HSE06 predicts that the (010) facet of Y<sub>2</sub>RhSn in P2<sub>1</sub>/m (3.9 Å film) (remark: doubtful: it includes the strain energy of another functional's geometry) has a surface energy of 1.1 J/m².
PBEsol predicts that the (110) surface of FeCo2Pt in P4mm (3.7 Å film) has a surface energy of 2.6 J/m².
r2SCAN predicts that the (010) facet of SrSbO<sub>2</sub>Cl in P2<sub>1</sub>/m (8.3 Å film) has a surface energy of 0.4 J/m².
HSE06 predicts that the (100) facet of ScZr<sub>2</sub>Au<sub>6</sub> in C2/m (6.5 Å film) (remark: doubtful: it includes the strain energy of another functional's geometry) has a surface energy of 1.9 J/m².
BEEF-vdW predicts that the (100) surface of Zr2ZnIn in I4/mmm (8.7 Å film) (remark: doubtful: it includes the strain energy of another functional's geometry) has a surface energy of 1.4 J/m².
r²SCAN+rVV10 gives the (110) surface of Co4AgAl5 in P4/mmm (6.0 Å film) a surface energy of 2.4 J/m².
PBEsol predicts that the (100) facet of Rh<sub>3</sub>Ni in I4/mmm (3.7 Å film) has a surface energy of 2.7 J/m².
TM gives the (110) surface of PtAu3 in Pmmm (9.3 Å film) (remark: doubtful: it includes the strain energy of another functional's geometry) a surface energy of 1.4 J/m².
HISS predicts that the (110) facet of fluorite-type RaF<sub>2</sub> (9.0 Å film) (remark: doubtful: it includes the strain energy of another functional's geometry) has a surface energy of 0.4 J/m².
BEEF-vdW gives the (110) surface of Ta2AuAl in P4/mmm (8.1 Å film) a surface energy of 2.1 J/m².
r2SCAN gives the (001) facet of RuGeSi in P4/nmm (21.5 Å film) a surface energy of 1.2 J/m².
r2SCAN gives the (100) facet of In<sub>3</sub>AlSb<sub>4</sub> in C2/m (7.0 Å film) a surface energy of 0.5 J/m².
r2SCAN gives the (100) facet of Mg<sub>3</sub>Ag<sub>2</sub>Ga<sub>9</sub> in C2/m (12.0 Å film) a surface energy of 0.7 J/m².
N12-SX predicts that the (001) surface of KCN in Pmmn (5.3 Å film) (remark: doubtful: it includes the strain energy of another functional's geometry) has a surface energy of 0.3 J/m².
r2SCAN gives the (010) surface of B3PAsSb in Cm (8.5 Å film) a surface energy of 1.4 J/m².
AM05 predicts that the (001) surface of MoNi3 in Pmmn (4.4 Å film) (remark: doubtful: it includes the strain energy of another functional's geometry) has a surface energy of 2.7 J/m².
EAM (force field) predicts that the (11-20) facet of hcp Au (7.2 Å film) has a surface energy of 1.0 J/m². Experimentally, Au (Fm-3m) has a mean surface energy of 1.39 J/m² (at melting point).
PET-OMAD-S+D3(BJ) (machine-learned potential) predicts that the (100) surface of GaAl2PSb2 in Imm2 (6.3 Å film) has a surface energy of 0.9 J/m².
PBEsol predicts that the (110) facet of AuSn in Pnma (9.9 Å film) has a surface energy of 0.6 J/m².
LDA predicts that the (110) facet of Ge<sub>3</sub>Se<sub>4</sub> in C2/m (7.1 Å film) (remark: doubtful: it includes the strain energy of another functional's geometry) has a surface energy of 0.4 J/m².
r²SCAN+D3(BJ)-ATM gives the (010) facet of SrCa<sub>3</sub>Ge<sub>2</sub> in Pmc2<sub>1</sub> (9.0 Å film) a surface energy of 0.8 J/m².
PBEsol gives the (10-10) facet of Au<sub>2</sub>Ag<sub>7</sub> in P-62m (13.7 Å film) a surface energy of 1.0 J/m².
LDA gives the (010) facet of In<sub>4</sub>GaAs<sub>4</sub>Sb in Cm (8.6 Å film) (remark: doubtful: it includes the strain energy of another functional's geometry) a surface energy of 0.6 J/m².
r2SCAN predicts that the (100) facet of Cs<sub>2</sub>CuAuBr<sub>6</sub> in I4/mmm (7.5 Å film) has a surface energy of 0.1 J/m².
MACE-MPA-0 (machine-learned potential) predicts that the (110) facet of MgSnSb<sub>2</sub> in I-42d (9.2 Å film) has a surface energy of 0.4 J/m².
r2SCAN gives the (10-10) facet of La<sub>3</sub>Bi<sub>2</sub>Se in P-3m1 (3.9 Å film) a surface energy of 1.1 J/m².
PBEsol gives the (010) facet of CuPdBiSe<sub>3</sub> in P2<sub>1</sub>2<sub>1</sub>2<sub>1</sub> (7.9 Å film) a surface energy of 0.6 J/m².
MEAM (force field) gives the (100) facet of PtCu<sub>3</sub> in I4/mmm (9.3 Å film) a surface energy of 1.7 J/m².
TPSS predicts that the (110) facet of Mg<sub>3</sub>BN<sub>3</sub> in P4/mmm (6.5 Å film) (remark: doubtful: it includes the strain energy of another functional's geometry) has a surface energy of 0.7 J/m².
r2SCAN predicts that the (110) surface of LiMgPtSb in F-43m (6.9 Å film) has a surface energy of 0.5 J/m².
HSE12s gives the (001) facet of Li<sub>4</sub>SeO<sub>5</sub> in C2/c (11.6 Å film) (remark: doubtful: it includes the strain energy of another functional's geometry) a surface energy of 0.6 J/m².
r2SCAN predicts that the (100) facet of InGa<sub>2</sub>As<sub>3</sub> in C2 (6.1 Å film) has a surface energy of 0.7 J/m².